First-principles data

Q: What does PBE0-D3(BJ)/SMD//B3LYP-D4 give for the F⁻-assisted hydrolysis of the Si–Si bond in the silicon cluster model SiH(SiH3)2-SiH3 in aqueous solution (3 further explicit waters, etchant at 1 mol/L, associative path) (remark: this method missed its lab check)?
A: The Gibbs energy of the reactant complex relative to the separated reactants (25 °C) is 30.0 kJ/mol, the Gibbs energy of the first transition state relative to the separated reactants (Si-O forms and 2 H transfers, 25 °C) is 108.8 kJ/mol, the Gibbs energy of the first intermediate relative to the separated reactants (adduct, 25 °C) is 94.5 kJ/mol, the Gibbs energy of the second transition state relative to the separated reactants (Si-Si breaks, 25 °C) is 121.3 kJ/mol, the Gibbs energy of the second intermediate relative to the separated reactants (with the bond broken and a new group on the center, 25 °C) is 109.7 kJ/mol and the Gibbs energy of the third transition state relative to the separated reactants (3 H transfers, 25 °C) is 106.2 kJ/mol.

Q: What does r2SCAN+rVV10 give for the etch step (*Si)3Si• + CH3F(g) → (*Si)3SiF + CH3(g) (the dangling bond taking F from CH3F) on Si(111) with a single hydrogen atom chemisorbed on each first-layer silicon atom (1.15 nm² cell) (remark: its k-points omit Γ, so the gap may be too wide)?
A: The lowest unoccupied level of the slab (after the step, with any gaseous product gone, relative to vacuum) is -3.83 eV.

Q: What does rev-vdW-DF2 give for the CH(SiH2)CHCHCHCH ring adsorbed on the silicon-terminated (10-11) face of hexagonal MoSi2 (remark: this method missed its lab check)?
A: The formation energy (against SiH4(g), CH4(g) and H2(g)) is 4.20 eV.

Q: What does PBEsol ΔSCF on r2SCAN+rVV10 geometries give for a C atom (bonded to 3 H and Ga; C-Ga 2.03 Å) of intact adsorbed GaMe3 on 0.25 ML O(hcp)/Ru(0001)-(2×2) (coverage 0.99 per nm²) (remark: not checked against measurements; at best metastable, as a reacted form is lower)?
A: The core-level C 1s binding-energy shift (relative to C bonded to 3 H and Ga in gaseous GaMe3, after adding the adsorbate-free surface's work function) is -1.52 eV.

Q: What does HSE06 on r2SCAN geometries give for GaN (space group P63mc) doped with 2.7×10²¹ cm⁻³ Te (6.25% of the N sublattice) (periodic array of neutral dopants, at the undoped r2SCAN lattice, no spin-orbit coupling) (remark: not checked against measurements; its carriers are neither clearly free nor bound; the valence band edge is ill-defined)?
A: The shift on doping of the lowest level into which the valence band edge splits is -0.313 eV, the spectral weight of the lowest level into which the valence band edge splits is 65 %, the shift on doping of the second-lowest level into which the valence band edge splits is 1.266 eV and the spectral weight of the second-lowest level into which the valence band edge splits is 24 %.

Q: What does RPBE//rev-vdW-DF2 give for the elementary step SiBr3* + * → SiBr2* + Br* on NbSi2(10-12) with Si termination (remark: no saddle was found on the path)?
A: The energy of the proposed path's top above the adsorbed reactant is 0.14 eV.

Q: What does ωB97M-V/SMD//B3LYP-D4 give for the cleavage of the Ge–Ge bond in the Ge cluster model GeH(OH)2-GeH3 by aqueous OH⁻ (3 further explicit waters, etchant at 1 mol/L, associative path) (remark: this method missed its lab check)?
A: The electronic energy of the product complex relative to the separated reactants is -61.6 kJ/mol.

Q: What does ωB97M-V//ωB97X-D3(BJ) give for the WF3⁺ + H + 2e⁻ channel in electron ionization of gaseous WHF3 (remark: not checked against measurements; a ground state's spin is unsure; spin-contaminated)?
A: The thermochemical threshold energy at 0 K is 11.28 eV.

Task: estimate the PBEsol on r2SCAN+rVV10 geometries result for a shorted capacitor of polar (Pca21) Hf0.5Zr0.5O2 (001) between W(110) electrodes (8 cation planes thick, ordered alloy, bcc W strained to fit the film, abrupt single-domain model, polarization counted from cubic fluorite, with 1/2 O removed for each outermost cation at its top interface, polarized away from the top interface) (remark: not checked against measurements; includes any change in the interface's reconstruction).
Answer: energy change from the stoichiometric interface (relative to O2 at 0 K, uncorrected) 4.22 eV per O removed

Task: estimate the optB88-vdW//rev-vdW-DF2 result for the reaction Al(EtCp)(CH3)2* → Al(CH3)2* + (EtCp)* on Al/Ir-terminated IrAl(110) (remark: this method puts whole depositions too far uphill).
Answer: reaction energy (each species adsorbed separately) 0.05 eV

Q: What does ωB97M-V/SMD//B3LYP-D4 with no outer waters give for aqueous [ZrCl2(OH)2(H2O)2] (distorted octahedral, singlet)?
A: The HOMO energy is -10.283 eV, the LUMO energy (may be a diffuse state) is 0.486 eV, the continuum solvation energy is -161.7 kJ/mol and the dipole moment is 14.02 D.

Task: estimate the r2SCAN on r2SCAN+rVV10 geometries result for the reaction Si-CH3 + HCl → Si-Cl + CH4 of one molecule with one Si-CH3 bond in hydrogenated amorphous silicon carbonitride (SiCN:H) with 39% H (modelled as Si36N22C28H54) (at one 1.87 Å bond picked as typical, with the attacked Si bonded to 1 H and 3 C, and the leaving C to 3 H and 1 Si at angles of 105°, 113° and 114° to the bond) (remark: barely checked against measurements; the glass is a bond-switching model; probably about 0.2 eV too low, to judge by coupled cluster on molecules; the highest of 2 saddles; a higher saddle may lie on the way).
Answer: transition-state energy (relative to the free gas and the empty glass) 1.25 eV and activation barrier (from the molecule's lowest state beside the bond) 1.59 eV

Task: estimate the r2SCAN+rVV10 result for P42/nmc tetragonal ZrO2:(Y,F), Y on 3.12% of cation sites, F on 1.56% of anion sites (stress-free, one quasi-random Zr31YO63F cell).
Answer: effective coordination number of Y 7.5, mean bond length of Y 2.278 Å, effective coordination number of Zr 6.6, mean bond length of Zr 2.155 Å, effective coordination number of O 3.3 and mean bond length of O 2.157 Å

Task: estimate the RPBE//rev-vdW-DF2 result for the reaction Rh(EtCp)* → Rh(cyclo[C(CHCH3)CHCHCHCH])* + H* on Rh(111) precovered with 3.0 I per nm² (1.01 nm² cell).
Answer: activation barrier from the adsorbed reactant 1.23 eV, reverse activation barrier from the separately adsorbed products 0.74 eV and energy of the transition state less that on the clean surface, both relative to the gas 0.44 eV

Q: What does ωB97M-V//ωB97X-D3(BJ) give for the gas-phase ion-pair formation e⁻ + nHexNH2 → CH3CH2CH2CH2CH2CH2NH⁺ (rearranged) + H⁻ + e⁻ (parent molecule: hexylamine) (remark: not checked against measurements)?
A: The thermochemical threshold energy at 0 K is 8.52 eV.

Q: What does PBEsol ΔSCF on r2SCAN+rVV10 geometries give for a Cl atom (bonded to 3 W of the surface) of adsorbed atomic Cl on clean (110) surface of tungsten (coverage 0.88 per nm²) (remark: its lab check passed, but had no case like this)?
A: The core-level Cl 2p3/2 binding energy (from the Fermi level, calibrated to one measured line) is 199.66 eV.